Calculated properties

According to a mean-field microkinetic model on optB88-vdW//rev-vdW-DF2 (worse than guessing on published processes), Ni(iPr-AMD)2/AlI3/H2 thermal ALD of Ni2Al3 on Al-terminated Ni2Al3(10-11) (doses: 10 Pa for 2 s then 100 Pa for 10 s then 100 Pa for 10 s, with 5 s purges, iPr-amd: N,N'-diisopropylacetamidinate) (remark: this model missed its lab check; the precursor already loosens a ligand as it lands; the model has no sink for the precursor's carbon, so any that stays limits growth; saturation is unsure, as dense layers rebuild the surface; no growth of Ni2Al3, with solid AlN favoured; that may be false, as this functional puts deposition too far uphill) has a net Al loading per cycle at T = 100 °C of 0.00 atoms/nm², a net Ni loading per cycle at T = 100 °C of 0.00 atoms/nm², a net Al loading per cycle at T = 200 °C of -0.0068 atoms/nm², a net Ni loading per cycle at T = 200 °C of 0.0083 atoms/nm², a net Al loading per cycle at T = 300 °C of 0.00 atoms/nm² and a net Ni loading per cycle at T = 300 °C of 0.00 atoms/nm².
According to a mean-field microkinetic model on rev-vdW-DF2 (worse than guessing on published processes), the three-pulse thermal ALD process for NiAl with NiCl2 first, AlCl3 second and H2 third on Al-terminated NiAl(100) (doses: 10 Pa for 2 s then 100 Pa for 10 s then 100 Pa for 10 s, with 5 s purges) (remark: this model missed its lab check; growth may be false or begin too cold, as the functionals may put it too far downhill; growth from the precursor alone may be false; by-products leave only because the model's crowding weakens their binding; unlimited, CVD-like growth from an endless supply of gas, off the film's composition) has a net Al loading per cycle at T = 400 °C of 1.4 atoms/nm² and a net Ni loading per cycle at T = 400 °C of 12 atoms/nm².
According to a mean-field microkinetic model on r²SCAN+rVV10//rev-vdW-DF2 (worse than guessing on published processes), thermal ALD of CuAl2 on Al/Cu-terminated θ-CuAl2(101) from Cu(dmap)2, then AlCl3, then H2 (doses: 10 Pa for 2 s then 100 Pa for 10 s then 100 Pa for 10 s, with 5 s purges, dmap: 1-dimethylamino-2-propoxide) (remark: this model missed its lab check; the precursor already loosens a ligand as it lands; the model has no sink for the precursor's carbon, so any that stays limits growth; saturation is unsure, as dense layers rebuild the surface; no growth of CuAl2, with solid C favoured; that may be false, as this functional puts deposition too far uphill) has a net Al loading per cycle at T = 100 °C of 0.00 atoms/nm² and a net Cu loading per cycle at T = 100 °C of 0.069 atoms/nm².